Simulation summary

Calculations on the germanium–gallium complex (Ge_{Al}–Ga_{Al}) in sapphire (Al₂O₃) (charge 0, spin 1/2, about C3 symmetry, nucleus: Al with 6 O at 1.84 to 1.98 Å, 3.59 Å from the atom with the most spin, mean of 3 alike) with DD-PBE0 on HSE06 geometries (remark: this charge is never the stable one) yield a ²⁷Al nuclear quadrupole coupling constant (NQCC) of 2.42 MHz and a N↑ − N↓ in the atom's Voronoi cell of 0.002 electrons.

With DD-PBE0 on HSE06 geometries, we obtain for Ti on Al's site next to interstitial H in wurtzite AlN [P63mc] (charge -1, spin 1/2, about Cs symmetry, nucleus: Al with 4 N at 1.86 to 1.90 Å, 3.13 Å from the atom with the most spin) a ²⁷Al nuclear quadrupole coupling constant (NQCC) of -1.61 MHz and a N↑ − N↓ in the atom's Voronoi cell of 0.005 electrons.